Simulation summary

Q: What does PET-OMAD-S (machine-learned potential) give for C3Hf2OTi2 [R-3m] (under an applied pressure of 15 GPa)?
A: The Hill-averaged shear modulus GH is 173.4 GPa, the Hill-averaged Young's modulus is 431.7 GPa, the C11 is 521.5 GPa, the C12 is 161.3 GPa, the C13 is 182.9 GPa and the C33 is 442.3 GPa.

Task: estimate the DFT (PBEsol) result for AlAs2In2P [P3m1].
Answer: hole conductivity effective mass (directional harmonic mean) 0.095 m_e

Q: What does DFT (PBEsol) give for Ag2Cl6InNa [R3]?
A: The average electron effective mass is 0.37 m_e.

Task: estimate the rSCAN result for AuBiSr [P-6m2] (remark: doubtful: it includes the strain energy of another functional's geometry).
Answer: enthalpy of formation -0.8 eV atom⁻¹

Q: What does r2SCAN+SOC give for PoSn [F-43m]?
A: The DOS near EF (about ±0.2 eV) is 0.346 states/eV per atom and the avg. Fermi velocity vF is 5.134 10⁵ m/s.

Q: What does DFT (PBEsol) give for AuCu2Li [I-4m2] (lattice fixed to that of AuCu2Mg)?
A: The calculated band gap Eg is 0.0 eV.

Task: estimate the r2SCAN meta-GGA result for Al2PbRb2Sn [P4mm].
Answer: n(589 nm) 4.469, n(193 nm) 0.338 and extinction coefficient at 193 nm 1.555

Task: estimate the PET-MAD-S 1.6 (machine-learned potential) result for L12 AgCu3 [Pm-3m].
Answer: frequency of the lowest Γ-point optical mode (negative values denote imaginary frequencies) 128.2 1/cm

Q: What does HSE06 hybrid DFT give for LiAlSe2 [I-42d]?
A: The cell length a is 5.863 Å, the lattice constant c is 10.77 Å, the density is 3.442 g cm⁻³, the mean NN distance is 2.434 Å, the minimum first-shell distance around Li is 2.555 Å and the longest Li bond length in the first coordination shell is 2.555 Å.

Q: What does SCAN+rVV10 give for Co2Fe9Pd [P4/mmm]?
A: The DOS near EF (about ±0.4 eV) is 0.508 states/eV per atom, the spin polarization near the Fermi level is -45.64 % and the highest spin magnetic moment among all atomic sites is 2.897 Bohr magnetons.

Task: estimate the r2SCAN meta-GGA result for Al2As3In4N3 [P3m1].
Answer: cell length a 3.775 Å, lattice constant c 19.12 Å, density 5.489 g cm⁻³ and mean NN distance 2.261 Å

Q: What does DFT-LDA give for K3AsP2 [C2/c] (+1.6% uniaxial strain along [100], other dimensions held) (remark: doubtful)?
A: The hole conductivity effective mass (directional harmonic mean) is 2.311 m_e.

Q: What does r2SCAN meta-GGA give for TiPtSi2 [Pmmm] (-3% uniaxial strain along [010])?
A: The cell length a is 3.554 Å, the b is 3.688 Å, the lattice constant c is 4.322 Å, the density is 8.766 g cm⁻³, the mean NN distance is 2.561 Å and the minimum first-shell distance around Ti is 2.561 Å.

Q: What does mBJ give for Al3AsGa2Sb4 [Cm] (+2% uniaxial strain parallel to [010])?
A: The hole conductivity effective mass (directional harmonic mean) is 0.188 m_e.

Q: What does HSE06 hybrid DFT give for NiPt7 [Fm-3m] (remark: doubtful: the run may have ended in a false, metastable or unconverged electronic or spin state)?
A: The magnetization M is 0.5 μ_B/atom.

Q: What does PET-OMat-S+D3(BJ) (machine-learned potential) give for F3GaH3N [Aem2] (+1.5% (010) biaxial strain)?
A: The strain energy Es is 0.975 meV per atom and the average in-plane stress (σxx + σyy)/2 (tensile > 0) is 1.064 GPa.